compound	system	functional	result
gaseous Zn(SMe)2⁻	doublet, anion of: bis(methanethiolato)zinc	ωB97X-D3(BJ)	shortest Zn–S bond length (central atom to ligand) 2.295 Å; maximum centre-to-ligand Zn–S distance 2.305 Å; angle S-Zn-S 114 °
gaseous [Zn(SMe)2]2	-	PBE0-D3(BJ)	shortest Zn-S distance, centre to ligand 2.164 Å; upper end of the range of central Zn to ligand S distances 2.338 Å; intrinsic atomic orbital charge on the central Zn 1.24 e; QTAIM charge on the central Zn 0.89 e; spacing between the two central atoms 2.920 Å